Calculated properties

According to r²SCAN, Ga₂AlN₃ (#36) has a ρ_calc of 5.22 g/cc, an energy relative to the most stable decomposition products of 1 meV/atom and a cohesive energy E_c of 4.92 eV atom⁻¹.
Experimentally, Co2B (I4/mcm) has a density of 8.1 g/cm³. According to r²SCAN, dicobalt boride (Co₂B) (#140) has a ρ_calc of 8.29 g/cc, an energy relative to the most stable decomposition products of 11 meV/atom, a cohesive energy E_c of 5.40 eV atom⁻¹ and a density of states at the Fermi energy of 0.41 per eV per atom.
At the r2SCAN+rVV10 level, BaY2MgO5 (Pnma) shows a ρ_calc of 5.65 g/cc, an energy relative to the most stable decomposition products of 17 meV/atom and a cohesive energy E_c of 6.49 eV atom⁻¹.
At the r2SCAN+rVV10 level, Cd₃BeSe₄ (#215) shows a ρ_calc of 5.48 g/cc, an energy relative to the most stable decomposition products of 37 meV/atom and a cohesive energy E_c of 3.08 eV atom⁻¹.
According to HSEsol, Hg₂₇S₂₆Br (#216) has a ρ_calc of 7.66 g/cc and an energy relative to the most stable decomposition products of 9 meV/atom.
At the r²SCAN level, Er2Ru3Ge5 (Ibam) shows a ρ_calc of 9.62 g/cc, an energy relative to the most stable decomposition products of -39 meV/atom and a density of states at the Fermi energy of 0.14 per eV per atom.
According to r2SCAN0, Ba₂₄Sr₇PbO₃₂ (#160) has a ρ_calc of 5.94 g/cc and an energy relative to the most stable decomposition products of 37 meV/atom.
At the r²SCAN level, Fe₂P₅O₁₆ (#13) shows a ρ_calc of 2.79 g/cc, an energy relative to the most stable decomposition products of 32 meV/atom, a cohesive energy E_c of 5.23 eV atom⁻¹ and a density of states at the Fermi energy of 0.15 per eV per atom.
At the r2SCAN+U level, AgMn₆As₇O₂₄ (#11) shows a ρ_calc of 4.54 g/cc and an energy relative to the most stable decomposition products of 10 meV/atom.
According to GGA-PBEsol, Ti₆Ga₂C (#123) has a ρ_calc of 5.49 g/cc, an energy relative to the most stable decomposition products of 40 meV/atom and a density of states at the Fermi energy of 1.01 per eV per atom.
At the r²SCAN level, hexagonal PtPb shows a ρ_calc of 14.95 g/cc, an energy relative to the most stable decomposition products of -58 meV/atom, a cohesive energy E_c of 4.54 eV atom⁻¹ and a density of states at the Fermi energy of 0.48 per eV per atom.
At the r²SCAN level, Ti₄SnC₃ (#194) shows a ρ_calc of 5.76 g/cc, an energy relative to the most stable decomposition products of 1 meV/atom, a cohesive energy E_c of 6.51 eV atom⁻¹ and a density of states at the Fermi energy of 0.33 per eV per atom.